First-principles data

[HSE06] Fe₂Pd₂Al (R3̄m): calculated electronic band gap = 0.00 eV
[r2SCAN-L] Nb₂Ru₃Co (R3̄m), using the Nb₂Fe₃Co cell parameters: mean density of states in a window of roughly ±0.2 eV centred on EF = 1.005 states/eV per atom
[SevenNet-0 (machine-learned potential)] LaCuOTe (lanthanum copper oxytelluride) (P4/nmm): lowest zone-center optical phonon frequency (negative if imaginary) = -47.93 cm-1
[HSE06] VSe₂ (vanadium diselenide) (Pbca) (remark: doubtful: it relaxed to a cell whose proportions differ from the given one's by over 8%): total magnetic moment per atom = 0.53 μ_B/atom